formula & symmetry & functional & result \\
\hline
TiMo3Mn2B4 & Amm2 & DFT (r2SCAN) & ⟨V$_{Bader}$⟩(Ti) 8.6 Å^3; ⟨V$_{Bader}$⟩(Mo) 13.0 Å^3; ⟨V$_{Bader}$⟩(Mn) 10.6 Å^3; ⟨V$_{Bader}$⟩(B) 9.4 Å^3 \\
ordered ZnSe$_{0.75}$S$_{0.25}$ & No. 160 & DFT (r2SCAN) & ⟨V$_{Bader}$⟩(Zn) 14.3 Å^3; ⟨V$_{Bader}$⟩(Se) 30.2 Å^3; ⟨V$_{Bader}$⟩(S) 27.6 Å^3 \\
CoRh4CuGa2 & P4/mmm & DFT (r2SCAN) & ⟨V$_{Bader}$⟩(Co) 10.1 Å^3; ⟨V$_{Bader}$⟩(Rh) 15.7 Å^3; ⟨V$_{Bader}$⟩(Cu) 10.4 Å^3; ⟨V$_{Bader}$⟩(Ga) 10.8 Å^3 \\
NpPS$_4$ & No. 142 & DFT (r2SCAN) & ⟨V$_{Bader}$⟩(Np) 21.3 Å^3; ⟨V$_{Bader}$⟩(P) 10.0 Å^3; ⟨V$_{Bader}$⟩(S) 28.5 Å^3 \\
CrV$_2$O$_6$ & No. 12 & r2SCAN+U & ⟨V$_{Bader}$⟩(Cr) 8.6 Å^3; ⟨V$_{Bader}$⟩(V) 6.6 Å^3; ⟨V$_{Bader}$⟩(O) 12.2 Å^3 \\
Mg$_2$Rh$_3$O$_8$ & No. 12 & DFT (r2SCAN) & ⟨V$_{Bader}$⟩(Mg) 5.2 Å^3; ⟨V$_{Bader}$⟩(Rh) 11.0 Å^3; ⟨V$_{Bader}$⟩(O) 12.9 Å^3 \\
KCuZrSe$_3$ & No. 63 & DFT (r2SCAN) & ⟨V$_{Bader}$⟩(K) 21.0 Å^3; ⟨V$_{Bader}$⟩(Cu) 13.8 Å^3; ⟨V$_{Bader}$⟩(Zr) 13.5 Å^3; ⟨V$_{Bader}$⟩(Se) 32.6 Å^3 \\
K$_2$ZnCr$_2$O$_8$·2H$_2$O & No. 15 & DFT (r2SCAN) & ⟨V$_{Bader}$⟩(K) 18.9 Å^3; ⟨V$_{Bader}$⟩(Zn) 8.7 Å^3; ⟨V$_{Bader}$⟩(Cr) 7.2 Å^3; ⟨V$_{Bader}$⟩(O) 16.3 Å^3; ⟨V$_{Bader}$⟩(H) 1.8 Å^3 \\
Ba2Ge & Fm-3m & DFT (r2SCAN) & ⟨V$_{Bader}$⟩(Ba) 35.5 Å^3; ⟨V$_{Bader}$⟩(Ge) 58.0 Å^3 \\
Y$_2$Ir$_3$Si$_5$ & No. 72 & DFT (r2SCAN) & ⟨V$_{Bader}$⟩(Y) 14.3 Å^3; ⟨V$_{Bader}$⟩(Ir) 24.0 Å^3; ⟨V$_{Bader}$⟩(Si) 12.9 Å^3 \\
RbHgPuS$_3$ & No. 63 & r2SCAN+rVV10 & ⟨V$_{Bader}$⟩(Rb) 27.9 Å^3; ⟨V$_{Bader}$⟩(Hg) 22.7 Å^3; ⟨V$_{Bader}$⟩(Pu) 20.3 Å^3; ⟨V$_{Bader}$⟩(S) 31.1 Å^3 \\
Ac$_2$Au$_4$ZnSi$_3$ & No. 115 & DFT (r2SCAN) & ⟨V$_{Bader}$⟩(Ac) 24.0 Å^3; ⟨V$_{Bader}$⟩(Au) 24.0 Å^3; ⟨V$_{Bader}$⟩(Zn) 14.4 Å^3; ⟨V$_{Bader}$⟩(Si) 16.5 Å^3 \\